Calculated properties

[a mean-field microkinetic model on rev-vdW-DF2 (worse than guessing on published processes)] thermal ALD of IrSi on Si-terminated IrSi(011) (axes b < a < c) from IrH(PF3)4, then SiH4, doses: 10 Pa for 2 s then 100 Pa for 10 s, with 5 s purges (remark: this model missed its lab check; growth from the precursor alone may be false; saturation is unsure, as dense layers rebuild the surface; no growth of IrSi, with solid SiP favoured; that may be false, as this functional puts deposition too far uphill): net Ir growth per cycle (200 °C) = 0.00 atoms/nm², net Si growth per cycle (200 °C) = 0.00 atoms/nm², net Ir growth per cycle (400 °C) = 0.0067 atoms/nm², net Si growth per cycle (400 °C) = 0.011 atoms/nm²
[r²SCAN+rVV10] a free-standing (001) film of 8 cation layers cut from tetragonal (P42/nmc) HfO2, indexed on a 3.6 × 3.6 × 5.2 Å cell, bare (remark: not checked against measurements): spacing between cation layers 1 and 2 (counted from the surface, mean of both faces) = 2.631 Å, spacing between cation layers 2 and 3 (counted from the surface, mean of both faces) = 2.600 Å, spacing between cation layers 3 and 4 (counted from the surface, mean of both faces) = 2.590 Å, spacing between cation layers 4 and 5 (counted from the surface, mean of both faces) = 2.587 Å
[r²SCAN+rVV10] Ca-substituted perovskite SrTiO3 (4 Ca on Sr sites per 8 formula units), (110)-oriented film, -2% biaxial epitaxial strain, one SQS supercell, Pm symmetry, apc ≤ bpc (remark: not checked against measurements; the perovskite cell's tilts and polarity may come from its cation order; for one orientation of the dopants; omits the quantum motion that keeps real SrTiO3 non-polar; includes local shifts around the defects): mean polar displacement of Ti along a = 0.025 Å, mean polar displacement of Ti along b = 0.130 Å, mean polar displacement of Ti along c = 0.000 Å
[r²SCAN+rVV10 on rev-vdW-DF2 geometries] (111)-oriented silicon passivated with one hydrogen atom on each topmost atom, ordered monolayer of the alkyne C12H5F17 (Si-H* + R-C≡CH → Si-CH=CHR*, R = 1H,1H,2H,2H-perfluorodecyl), areal density 2.23 nm⁻², 2-molecule supercell (remark: not checked against measurements): reaction energy per molecule (from the uncoated surface and the gas, negative if favourable) = -2.82 eV
[HSE06+D3(BJ)] an O dangling bond (backed by three Hf) near the interface of amorphous HfO2 on monolayer WS2, 1.9 Å into the amorphous HfO2 from interface 1 (remark: one site in one model; one charge is only metastable; the glass itself may hold the carrier; this method missed its lab check): vertical level above valence band of monolayer WS2 (charge 0 to -1) = 0.88 eV, relaxation energy after the vertical transition (charge 0 to -1) = 1.51 eV, mass-weighted displacement ΔQ between the charge states (0/-1) = 11.6 amu^½ Å
[HSE06 (relaxed in HSE06)] O vacancy holding two H in amorphous In-Zn oxide (In:Zn = 1:2), 7 sites able to capture electrons sampled, EF − E_CBM = 0 (remark: a learned potential made the glass; not checked against measurements): share of sites whose stable charge is +2 = 100 %
[r²SCAN on r²SCAN+rVV10 geometries] silanol-terminated SiO2 (α-cristobalite, (101) face) with 4.9 single ≡Si–OH sites per nm², O atom (in C4H11HfO3; bonded to C and Hf; one of 2 alike) of the adsorbed product of the step O-Hf(OEt)3* + H2O → O-Hf(OH)(OEt)2* + EtOH (earlier: Hf(OEt)4 monomer binds at O-H and loses OEt as EtOH), surface coverage 0.61 nm⁻² (remark: the product may have lower forms): Bader charge of O (ground state) = -1.22 e, Bader charge of O (with the core hole, counting its charge) = -0.69 e, adsorbate's gain of Bader electrons with the core hole (which overstates the charge transfer) = 0.14
[PBE0-D3(BJ)//ωB97X-D3(BJ)] the gas-phase protolysis CoCp2 + HCOOH → Co(HCOO)Cp + CpH (remark: the same calculation in ωB97M-V missed its lab check on activation energies; part of the path wasn't followed, so the barrier may be higher): activation enthalpy at 298 K (from separated reactants, doublet path) = 68.6 kJ/mol